Mg₂La₄TlGaN₂ (#139) | r²SCAN+D3(BJ)-ATM+SOC (remark: doubtful: the cell and its end members may not have kept one structure) | energy of mixing ΔE_mix (reference states: MgLa₂TlN and MgLa₂GaN, both in space group P4/mmm): 3.298 meV per atom